First-principles data

We ran GGA-PBEsol on neutral carbon in an interstitial position (C_i) in Cu8Pt3 in C2/m, monoclinic (33-atom supercell) and found that its density of states within about 0.4 eV of the Fermi level is 0.377 states/eV per atom.

When Ta2TiSi2Ge4 in C2, monoclinic is calculated with v2-sregTM, the density of states within about 0.4 eV of the Fermi level is 0.288 states/eV per atom.

When substitutional platinum on the nickel site (Pt_Ni) in NiNb3 in Pm-3n, cubic (1/8 substitution) is calculated with GGA-PBEsol, the density of states within about 0.4 eV of the Fermi level is 1.122 states/eV per atom.

When Rh4ScLa2P3 in P-4m2, tetragonal is calculated with GGA-PBEsol, the density of states within about 0.4 eV of the Fermi level is 0.576 states/eV per atom.

We ran r2SCAN+rVV10 on Fe7Co5Ni2 in P4/mmm and found that its density of states within about 0.4 eV of the Fermi level is 0.681 states/eV per atom, its spin polarisation near the Fermi level is -59.89 % and its largest spin moment on one atom is 3.137 μB.

When NiRuCaSi2 in I-4m2, tetragonal is calculated with r2SCAN+SOC, the density of states within about 0.4 eV of the Fermi level is 0.390 states/eV per atom.

When substitutional iridium on the rhodium site (Ir_Rh) in RhMnNb6 in Pm-3, cubic (1/4 substitution) is calculated with MS-B86bl, the density of states within about 0.4 eV of the Fermi level is 0.856 states/eV per atom.

When a neutral vacancy on the oxygen sublattice (V_O) (next to 5 Sc and 1 Zr) in ZrSc3O in Cm, monoclinic (30-atom supercell) is calculated with HSE06, the density of states within about 0.4 eV of the Fermi level is 0.802 states/eV per atom.

When substitutional silicon on the gallium site (Si_Ga) in GaTa4C3 in P6_3/mmc, hexagonal (16.7% Si doping) is calculated with BEEF-vdW, the density of states within about 0.4 eV of the Fermi level is 0.324 states/eV per atom.

We ran r²SCAN on neutral boron in an interstitial position (B_i) in Ti3Zr3Ge2P in P-62m, hexagonal (27-atom supercell) and found that its density of states within about 0.4 eV of the Fermi level is 0.469 states/eV per atom.

When Cd substituting for Sn (10-fold site) in Ti7Sn4 in C2/m (1 in 12) is calculated with GGA-PBEsol, the density of states within about 0.4 eV of the Fermi level is 1.044 states/eV per atom.

We ran rMS-RPBEl on Al4Ga2PdLa in P4/mmm, tetragonal (remark: doubtful) and found that its density of states within about 0.4 eV of the Fermi level is 0.224 states/eV per atom.

We ran MS-PBEl on substitutional phosphorus on the selenium site (P_Se) (site 5 of 7) in Sn2V2SSe7 in Cm, monoclinic (14.3% P doping) and found that its density of states within about 0.4 eV of the Fermi level is 0.457 states/eV per atom, its spin polarisation near the Fermi level is 35.95 %, its net spin moment of the cell is 2.563 μB and its largest spin moment on one atom is 1.719 μB.

We ran r²SCAN on Ga2AuMn in Pmma, orthorhombic and found that its density of states within about 0.4 eV of the Fermi level is 0.404 states/eV per atom, its spin polarisation near the Fermi level is -15.84 % and its largest spin moment on one atom is 3.266 μB.

When substitutional sulfur on the oxygen site (S_O) (3-fold site) in AgPdO3 in Cmmm, orthorhombic (1/18 substitution) is calculated with r2SCAN-L, the density of states within about 0.4 eV of the Fermi level is 0.396 states/eV per atom.

We ran r²SCAN on substitutional lutetium on the vanadium site (Lu_V) in L12 Pt3V (1/8 substitution) and found that its density of states within about 0.4 eV of the Fermi level is 0.819 states/eV per atom, its spin polarisation near the Fermi level is 57.15 % and its largest spin moment on one atom is 1.806 μB.

We ran WC on a neutral B-on-Co antisite in La2Rh3Co2B4 in Fmmm (33-atom cell) and found that its density of states within about 0.4 eV of the Fermi level is 0.398 states/eV per atom.

When substitutional arsenic on the tin site (As_Sn) (4-fold site) in Sn3Mg4Sr2Ge in C222, orthorhombic (1/9 substitution) is calculated with GGA-PBEsol, the density of states within about 0.4 eV of the Fermi level is 0.269 states/eV per atom.

We ran PBEsol+D3(BJ) on Ga substituting for Ge (5-fold site) in CaZn4Ge3 in P4/mmm (1 in 12) and found that its density of states within about 0.4 eV of the Fermi level is 0.207 states/eV per atom.

We ran r²SCAN on Sc15Mo3N16F2 in P-1 (close pair) and found that its density of states within about 0.4 eV of the Fermi level is 0.279 states/eV per atom and its interaction energy of the pair (negative for attraction) is 0.659 eV.

We ran AM05 on Co substituting for Pd (next to 4 Pd, 3 Zn and 4 Zr) in Zr2Pd4ZnAl in P-3m1 (1 in 16) and found that its density of states within about 0.4 eV of the Fermi level is 0.586 states/eV per atom.

When a neutral vacancy on the oxygen sublattice (V_O) in Nb4BaLi3O12 in Im-3, cubic (40-atom supercell) is calculated with GGA-PBEsol, the density of states within about 0.4 eV of the Fermi level is 0.221 states/eV per atom.

We ran r2SCAN+SOC on substitutional aluminum on the zinc site (Al_Zn) (next to 4 Ta and 8 Zn) in Zn3Ta in P4/mmm, tetragonal (1/24 substitution) and found that its density of states within about 0.4 eV of the Fermi level is 0.262 states/eV per atom.

When a neutral Si vacancy (5-fold site) in Ba2Al4Si3Ge in P-4m2 (30-atom cell) is calculated with HSE06, the density of states within about 0.4 eV of the Fermi level is 0.313 states/eV per atom.

We ran GGA-PBEsol on a neutral vacancy on the vanadium sublattice (v_V) in Cr2WV in P4/mmm, tetragonal (32-atom supercell) and found that its density of states within about 0.4 eV of the Fermi level is 0.827 states/eV per atom.

We ran HSE06 on dititanium trisulfide in P-31c, trigonal and found that its density of states within about 0.4 eV of the Fermi level is 0.391 states/eV per atom.

When AlZnTi2 in P4/mmm, tetragonal is calculated with r²SCAN, the density of states within about 0.4 eV of the Fermi level is 0.878 states/eV per atom.

We ran HSE12s+SOC on AlNb4C3 in P6_3/mmc, hexagonal and found that its density of states within about 0.4 eV of the Fermi level is 0.260 states/eV per atom.

When a Re-on-Sn substitution in Cu$_{2}$SnTe$_{3}$ in #8 (1 out of 5) is calculated with GGA-PBEsol, the density of states within about 0.4 eV of the Fermi level is 0.253 states/eV per atom.

We ran GGA-PBEsol on Ta substituting for Nb (next to 1 In, 12 Mn and 3 Nb) in Nb3Mn8In in P3m1 (1 in 9) and found that its density of states within about 0.4 eV of the Fermi level is 1.252 states/eV per atom, its spin polarisation near the Fermi level is 0.84 % and its largest spin moment on one atom is 0.526 μB.

When substitutional silicon on the aluminum site (Si_Al) in AlZn2Au2 in P2/c, monoclinic (1/6 substitution) is calculated with GGA-PBEsol, the density of states within about 0.4 eV of the Fermi level is 0.283 states/eV per atom.

We ran BEEF-vdW on a neutral vacancy on the cobalt sublattice (V_Co) in CoRh4 in I4/m, tetragonal (30-atom supercell) and found that its density of states within about 0.4 eV of the Fermi level is 1.417 states/eV per atom, its spin polarisation near the Fermi level is -3.81 %, its net spin moment of the cell is 10.88 μB and its largest spin moment on one atom is 1.683 μB.